Computed values

HfZrSbAs in P-6m2, (11-20) surface, 9.7 Å film
functional: HSE06
remark: doubtful: it includes the strain energy of another functional's geometry
surface energy: 1.51 J/m2

monoclinic Cd5STe4 in #8, neutral Cd vacancy defect (Vac_Cd) (site 3 of 5), supercell size: 30 atoms
functional: r2SCAN+D4
remark: doubtful
total spin magnetic moment of the cell: 0.500 μ_B
maximum site-projected spin moment: 0.080 μ_B

hexagonal TiIrP(10-10) surface in #189, t_film = 21.5 Å
functional: HSE06
work function φ: 4.12 eV

BaPd2Au in R-3m, (11-20) surface, 6.9 Å film
functional: SCAN+rVV10
work function φ: 3.63 eV